{"formula": "Na3MnV3S8", "sg": "R-3m", "xc": "r2SCAN", "site-resolved magnetic moment (Mn) [μB]": 3.32, "site-resolved magnetic moment (V) [μB]": 1.70}